First-principles data

monoclinic RhNi2Cs2Se4 in C2/m | HSE | ΔHf: -0.9 eV/atom
orthorhombic Ni2SrP4 in Fddd | r²SCAN | ΔHf: -0.7 eV/atom
hexagonal MoCrSe4 in P-6m2 | r2SCAN+rVV10 | ΔHf: -0.6 eV/atom
hexagonal Co3ScGeC in P6/mmm | r²SCAN | ΔHf: -0.3 eV/atom
monoclinic GaMg2SbN4 in Pc | r²SCAN | ΔHf: -0.6 eV/atom
tetragonal Al3PtNd in I4mm | r2SCAN+rVV10 | ΔHf: -0.9 eV/atom
cubic PtNa2H6 in Fm-3m | r²SCAN | ΔHf: -0.4 eV/atom
L21 InPd2Sc | r2SCAN+rVV10 | ΔHf: -0.9 eV/atom
hexagonal Co3Zn2O8 in P63mc | r²SCAN | ΔHf: -1.3 eV/atom
triclinic Li2C6H4O8S2·4H2O in P-1 | r2SCAN+rVV10 | ΔHf: -1.0 eV/atom
orthorhombic InO2H in Pmn21 | r2SCAN+rVV10 | ΔHf: -1.6 eV/atom
Fe5B in P-6m2 | r²SCAN | ΔHf: 0.2 eV/atom
ErNiSi in Pnma | r²SCAN | ΔHf: -0.9 eV/atom
rhombohedral SmTlS2 in R-3m | r2SCAN+rVV10 | ΔHf: -1.7 eV/atom
orthorhombic NiBaGe in Pnma | r²SCAN | ΔHf: -0.5 eV/atom
cubic CaCsCl3 | r2SCAN+rVV10 | ΔHf: -2.7 eV/atom
monoclinic Fe2Bi5O12 in C2/m | r²SCAN | ΔHf: -1.3 eV/atom
hexagonal Co12Hf2P7 in P-6 | r²SCAN | ΔHf: -0.7 eV/atom
cubic HfOS in P213 | r²SCAN | ΔHf: -2.8 eV/atom
rhombohedral CoY4Te in R3m | r²SCAN | ΔHf: -0.5 eV/atom
LiFeF3 in Cmc21 | r²SCAN | ΔHf: -2.7 eV/atom
TaVO4 in I41md | HSE | ΔHf: -2.9 eV/atom
rock-salt BaSe in Fm-3m | r2SCAN+rVV10 | ΔHf: -2.4 eV/atom [experiment: formation enthalpy -89 kcal/mol (298.15 K)]
triclinic V2AgO6 in P-1 | HSE | ΔHf: -1.8 eV/atom